KRuIrO6 (space group P312)
functional: DFT-r2SCAN
net magnetic moment μ: 0.0 μ_B/atom

Mg2AlSi2N5 (space group Cc, No. 9)
functional: DFT-r2SCAN
net magnetic moment μ: 0.0 μ_B/atom

Co2As3S3 (space group R3, No. 146)
functional: DFT-r2SCAN
net magnetic moment μ: 0.0 μ_B/atom

Mn3Co2Si3 (space group Pn-3m, No. 224)
functional: DFT-PBE
net magnetic moment μ: 0.4 μ_B/atom

GdPdAuIn (space group F-43m, No. 216)
functional: DFT-r2SCAN
net magnetic moment μ: 1.8 μ_B/atom

Sr2Pt2In (space group C2/c, No. 15)
functional: DFT-PBE
net magnetic moment μ: 0.0 μ_B/atom

Li17Fe6N12 (space group I222, No. 23)
functional: DFT-r2SCAN
remark: the magnetic order is undecided
net magnetic moment μ: 0.0 μ_B/atom

LaThTe2Cl3 (space group Cmcm, No. 63)
functional: r2SCAN+rVV10
net magnetic moment μ: 0.0 μ_B/atom